## SrHOBr (112̄0) [P6₃mc], 8.3 Å film
r²SCAN results
calculated band gap: 4.83 eV